DFT results

Compound  Space group  System  Functional  Result
rhombohedral BaPtAl2 (11-20) surface  #160  t_film = 4.4 Å  r²SCAN  nearest-neighbor distance averaged over all atoms 2.713 Å; slab thickness d between the centres of the outermost atoms 3.087 Å; minimum interatomic distance 2.491 Å
BaAu3Ge  -  (100) thin film, thickness ≈ 12 Å, indices referred to the ordered cell, Ag substituted for the outermost Au  GGA-PBEsol  nearest-neighbor distance averaged over all atoms 2.685 Å; z_max − z_min of the atomic positions 9.876 Å; nearest-neighbour distance from a substitution site to the rest of the slab 2.483 Å
tetragonal WIr (110) surface  #123  t_film = 5.8 Å  r²SCAN  nearest-neighbor distance averaged over all atoms 2.702 Å; slab thickness d between the centres of the outermost atoms 3.793 Å; minimum interatomic distance 2.692 Å
monoclinic Sn2O3  #12  2D sheet, 2 monolayers  r²SCAN+D3(BJ)  nearest-neighbor distance averaged over all atoms 2.071 Å; z_max − z_min of the atomic positions 11.62 Å; mean layer spacing 6.655 Å
HgCd2  I4/mmm  (001) surface, 17.3 Å film  r²SCAN  nearest-neighbor distance averaged over all atoms 2.933 Å; slab thickness d between the centres of the outermost atoms 15.82 Å; minimum interatomic distance 2.902 Å
Sc3RuPd2  P4/mmm  (101) surface, 9.2 Å film  r²SCAN  nearest-neighbor distance averaged over all atoms 2.703 Å; slab thickness d between the centres of the outermost atoms 8.073 Å; minimum interatomic distance 2.515 Å
tetragonal BaAg2In2 (100) surface  #129  t_film = 7.2 Å  r²SCAN  nearest-neighbor distance averaged over all atoms 2.930 Å; minimum interatomic distance 2.680 Å
monoclinic SrRhBi (010) surface  #11  t_film = 9.0 Å  r²SCAN  nearest-neighbor distance averaged over all atoms 2.747 Å; slab thickness d between the centres of the outermost atoms 7.402 Å; minimum interatomic distance 2.608 Å
Y3RhGa3Sn2  -  (10-10) film, about 12 Å thick (on the ordered crystal's own axes), with Si for the outermost Sn  GGA-PBEsol  nearest-neighbor distance averaged over all atoms 2.689 Å; z_max − z_min of the atomic positions 10.56 Å; nearest-neighbour distance from a substitution site to the rest of the slab 2.568 Å
trigonal CoAl (11-20) surface  #156  t_film = 6.7 Å  r²SCAN  nearest-neighbor distance averaged over all atoms 2.402 Å; slab thickness d between the centres of the outermost atoms 5.703 Å; minimum interatomic distance 2.329 Å
orthorhombic YInO3 (100) surface  #62  t_film = 11.6 Å  HSE06  nearest-neighbor distance averaged over all atoms 2.128 Å; slab thickness d between the centres of the outermost atoms 10.26 Å; minimum interatomic distance 2.072 Å
TlSbO4  Cmmm  (100) surface, 10.3 Å film  GGA-PBEsol  nearest-neighbor distance averaged over all atoms 2.028 Å; slab thickness d between the centres of the outermost atoms 9.665 Å; minimum interatomic distance 1.927 Å
tetragonal HfTiNb2Ge2 (100) surface  #107  t_film = 5.7 Å  r²SCAN  nearest-neighbor distance averaged over all atoms 2.673 Å; slab thickness d between the centres of the outermost atoms 3.963 Å; minimum interatomic distance 2.545 Å
monoclinic AuAlS2 (110) surface  #13  t_film = 12.6 Å  HSE06  nearest-neighbor distance averaged over all atoms 2.309 Å; slab thickness d between the centres of the outermost atoms 12.51 Å; minimum interatomic distance 2.158 Å
tetragonal Sc2ZrCo3 (101) surface  #123  t_film = 11.8 Å  r²SCAN  nearest-neighbor distance averaged over all atoms 2.644 Å; slab thickness d between the centres of the outermost atoms 10.78 Å; minimum interatomic distance 2.531 Å
monoclinic BaPdO3 (100) surface  #12  t_film = 14.6 Å  HSE06  nearest-neighbor distance averaged over all atoms 2.128 Å; slab thickness d between the centres of the outermost atoms 12.89 Å; minimum interatomic distance 1.980 Å
orthorhombic Co3Si (001) surface  #63  t_film = 3.6 Å  r²SCAN  nearest-neighbor distance averaged over all atoms 2.388 Å; slab thickness d between the centres of the outermost atoms 1.971 Å; minimum interatomic distance 2.384 Å
ScGeO  P4/nmm  (100) surface, 3.7 Å film  r²SCAN  nearest-neighbor distance averaged over all atoms 2.124 Å; slab thickness d between the centres of the outermost atoms 1.909 Å; minimum interatomic distance 1.976 Å
tetragonal ordered Ba0.5Ca0.5 (100) surface  #129  t_film = 9.3 Å  r²SCAN  nearest-neighbor distance averaged over all atoms 4.028 Å; slab thickness d between the centres of the outermost atoms 7.513 Å; minimum interatomic distance 3.916 Å
L21 NbCo2Al (110) surface  -  t_film = 8.3 Å  GGA-PBEsol  nearest-neighbor distance averaged over all atoms 2.456 Å; slab thickness d between the centres of the outermost atoms 6.389 Å; minimum interatomic distance 2.378 Å
tetragonal VGe2 (100) surface  #139  t_film = 8.1 Å  GGA-PBEsol  nearest-neighbor distance averaged over all atoms 2.601 Å; slab thickness d between the centres of the outermost atoms 6.570 Å; minimum interatomic distance 2.548 Å
monoclinic ordered MoSe0.5Te1.5  #12  2D sheet, 1 ML  r²SCAN+rVV10  nearest-neighbor distance averaged over all atoms 2.629 Å; z_max − z_min of the atomic positions 3.674 Å; unit cell dimension a 3.482 Å; unit-cell edge length b 6.026 Å
ZrNi2Si  -  (10-10) film, about 10 Å thick (on the ordered crystal's own axes), with Pd for the outermost Ni  GGA-PBEsol  nearest-neighbor distance averaged over all atoms 2.429 Å; z_max − z_min of the atomic positions 9.258 Å; nearest-neighbour distance from a substitution site to the rest of the slab 2.435 Å
orthorhombic ZrMoSi (010) surface  #62  t_film = 5.2 Å  r²SCAN  nearest-neighbor distance averaged over all atoms 2.590 Å; slab thickness d between the centres of the outermost atoms 3.804 Å; minimum interatomic distance 2.506 Å